{"formula": "In5Ga3As8", "sg": "Pm, no. 6", "xc": "DFT-r2SCAN", "configurational energy relative to the ordered Pmm2 structure containing 38% unlike pairs [meV atom⁻¹]": 4.624}